When an O atom (in C7H9O3Ru; bonded to O and C; one of 2 alike) of the adsorbed product of the step O-Ru(EtCp)* + O3 → O-Ru(EtCpO3)* (earlier: Ru(EtCp)(dmpd) binds at O-H and loses dmpd as Hdmpd; dmpd = 2,4-dimethylpentadienyl) on α-cristobalite SiO2(101) with 4.9 single silanols per nm² (coverage 0.61 per nm²) is calculated with r2SCAN on r2SCAN+rVV10 geometries (remark: the product may have lower forms), the ground-state q<sub>Bader</sub>(O) is -0.53 e and the initial-state O 1s CLS range over like atoms (max − min) is 0.18 eV.

We ran HISS on Ti on Hf's site next to interstitial N in monoclinic HfO2 (P21/c) (net spin 0 μB at charge -1 and 1 μB at charge -2, in a metastable form at charge -1) (remark: one charge is never the lowest (negative U); the host also self-traps holes; such barriers missed their lab check, and real ones can be far lower) and found that its Marcus barrier for hole capture in charge state -2 is 2.49 eV.